As measured, Sr (fcc, Fm-3m) has a Young's modulus of 15.7 GPa (300 K, annealed). As measured, Sr (α (A1), Fm-3m) has a shear modulus of 6.03 GPa (298 K) and a Poisson's ratio of 0.28 (298 K). PET-OMat-S (machine-learned potential) gives bcc Sr a Hill-averaged shear modulus GH of 5.50 GPa, a Young's modulus E in the Hill approximation of 14.15 GPa and a Poisson's ratio (Voigt–Reuss–Hill average) of 0.288. GGA-PBEsol predicts that Bi2Sn3P6 (space group R3m, rhombohedral) has a volume of 21.9 A^3/atom. r²SCAN gives Na2HfF6 (space group P-31m, trigonal) an average electron effective mass of 0.59 m0. r²SCAN predicts that ordered Sn0.25Ge0.75S (space group Pmmm, orthorhombic) (remark: doubtful: it includes the strain energy of another functional's geometry) has a formation energy per atom of -0.20 eV atom⁻¹. GGA-PBEsol gives Ba2AlNbO6 (space group Fm-3m) (-1% biaxial strain in the (111) plane) a theoretical lowest direct bandgap of 3.065 eV. r2SCAN+D3(BJ) predicts that C14H18Ag2Cl4N2 (space group C2/m) (-1.5% biaxial strain in the (001) plane) has a reciprocal of the direction-averaged inverse hole effective mass of 2.376 m0, an elastic strain energy of 0.459 meV atom⁻¹ and an average in-plane stress (tensile positive) of -0.435 GPa. PET-OMat-S (machine-learned potential) gives Ta4Ru2NiAl9 (space group P4mm) a lowest ω_opt(Γ) (< 0 if imaginary) of 39.81 cm^-1. optPBE-vdW gives CaRhCl6 (space group R-3) a N(E) within ~0.2 eV of EF of 0.828 states/eV per atom. PBEsol+SOC predicts that VCu3 (space group Pmmn, orthorhombic) (remark: doubtful: it includes the strain energy of another functional's geometry) has an energy relative to the Fm-3m phase of -9.50 meV atom⁻¹. GGA-PBEsol predicts that Sc5IrIn4 (space group P4/mmm, tetragonal) (+0.5% (001) biaxial strain) has a N(E) within ~0.2 eV of EF of 0.807 states/eV per atom, an elastic strain energy of 0.158 meV atom⁻¹ and an average in-plane stress (tensile positive) of 0.418 GPa. PET-OMat-S (machine-learned potential) predicts that ordered Sr3Si0.75Ge0.25O (space group Pm, monoclinic) has a volume of 26.2 A^3/atom. MACE-MPA-0+D3(BJ) (machine-learned potential) gives C10H12P2O4 (space group P-1) a formation energy per atom of -0.36 eV atom⁻¹.